First-principles data

formula; space group; system; theory; remark; result
BaPt3; C2/m, no. 12; neutral platinum vacancy (site 2 of 3), periodic cell with 36 atoms; DFT-r2SCAN; -; "average nearest-neighbor outward relaxation at the defect site -0.003 Å; maximum change in position of a host atom 0.126 Å"
CaCu7O12; Im-3, no. 204; neutral oxygen vacancy, periodic cell with 40 atoms; DFT-r2SCAN; -; "average nearest-neighbor outward relaxation at the defect site 0.043 Å; maximum change in position of a host atom 0.190 Å"
CsPS3; Immm, no. 71; neutral cesium vacancy, periodic cell with 40 atoms; DFT-r2SCAN; -; "average nearest-neighbor outward relaxation at the defect site 0.045 Å; maximum change in position of a host atom 0.285 Å"
VPt3Te8; P-3m1, no. 164; neutral platinum vacancy (site 2 of 2), periodic cell with 36 atoms; rVV10; -; "average nearest-neighbor outward relaxation at the defect site 0.002 Å; maximum change in position of a host atom 0.111 Å"
GaBNP; -; neutral N vacancy in a sheet, 32-atom cell; DFT-PBEsol; doubtful: the result may have an error that comes from the set-up or the analysis; average nearest-neighbor outward relaxation at the defect site -0.308 Å
LaB2C; R-3m, no. 166; neutral lanthanum vacancy (3-fold site), periodic cell with 48 atoms; DFT-r2SCAN; -; "average nearest-neighbor outward relaxation at the defect site 0.042 Å; maximum change in position of a host atom 0.159 Å"
IrPt2Zn; Cmmm, no. 65; neutral platinum vacancy, periodic cell with 32 atoms; DFT-r2SCAN; -; "average nearest-neighbor outward relaxation at the defect site -0.059 Å; maximum change in position of a host atom 0.091 Å"
ordered GaP0.625As0.375; P1, no. 1; neutral gallium vacancy (site 1 of 8), periodic cell with 32 atoms; DFT-r2SCAN; -; "average nearest-neighbor outward relaxation at the defect site -0.070 Å; maximum change in position of a host atom 0.126 Å"
TlGeI3; Pnma, no. 62; neutral thallium vacancy, periodic cell with 40 atoms; DFT-r2SCAN; -; "average nearest-neighbor outward relaxation at the defect site 0.051 Å; maximum change in position of a host atom 0.187 Å"
Zr6FeBi2; P31m; neutral Zr-on-Bi antisite, 27-atom cell; DFT-r2SCAN; -; "average nearest-neighbor outward relaxation at the defect site 0.017 Å; maximum change in position of a host atom 0.165 Å"
CaMgSb2; Pmmn, no. 59; neutral antimony antisite on the magnesium site, periodic cell with 32 atoms; DFT-PBEsol; -; "average nearest-neighbor outward relaxation at the defect site 0.108 Å; maximum change in position of a host atom 0.219 Å"
ordered Mg0.375Cd0.625Se; Pm, no. 6; neutral selenium vacancy (site 2 of 6), periodic cell with 32 atoms; DFT-r2SCAN; -; "average nearest-neighbor outward relaxation at the defect site -0.327 Å; maximum change in position of a host atom 0.653 Å"